First-principles data

Compound; Theory; Remark; Energy of the highest point on the proposed path relative to the adsorbed reactant [eV]
Al(CH3)2* → Al(CH3)* + CH3* on Mo(110); optB88-vdW//rev-vdW-DF2; "the same calculation in rev-vdW-DF2 missed its lab check; no saddle, as the path falls straight to the products"; 0.05